First-principles data

crystal & system & method & remark & result \\
\hline
NiSi(010) (clean surface, Pnma indexing, b = shortest axis) & F atom (in F5Mo; bonded to Mo, and to Si of the surface; one of 2 alike) of reacted MoF6 (split into F4Mo (on Ni and Si) and 2 × F (on Si)), coverage 0.89 per nm² & RPBE ΔSCF on r2SCAN+rVV10 geometries & not checked against measurements; the thin slab distorts; the surface is metastable, as it has a lower form; other products may be lower & F 1s XPS chemical shift referenced to F bonded to Mo in the free MoF6 molecule after addition of the adsorbate-free surface's work function -3.33 eV \\
reaction (CF3)2CHOH(g) + e⁻ → CF3CHCF3(g) + OH⁻(g) & parent molecule: hexafluoroisopropanol & CCSD(T)//ωB97X-D3(BJ) & not checked against measurements & thermochemical threshold Eth(0 K) 2.31 eV \\
a vacancy of W in free-standing monolayer 2H-WTe2 & - & HSE06 & the spin is unsure; such sites, shapes and spins missed their lab check & total spin magnetization for charge state +1 3 μB; total spin magnetization for charge state -2 4 μB \\
La in place of Zr paired with a vacancy of O at the 180° domain wall on (010) in polar orthorhombic (Pca21) ZrO2 & with the tetragonal pattern reversed and the polar layers in register, which is locally Pbca, charge +1, defect at (0, 0, 0) and (-0.25, -0.25, -0.25) of the non-polar parent's cell, 3-fold O site, one defect per 54 Å² of wall & PBEsol on r2SCAN+rVV10 geometries & not checked against measurements; the defect changes its form as the wall passes; a layer can be half reversed, so the wall's places are only nominal; uncorrected for its images' field, which can attract the wall & trapping energy of the defect at the domain wall, positive if attractive -0.018 eV \\